Computed values

With RPBE, we obtain for a freestanding sheet of Hf2S2TeSe (remark: doubtful: it includes the strain energy of another functional's geometry) a mixing energy relative to isostructural HfSSe and HfSTe sheets of 2.461 meV/atom.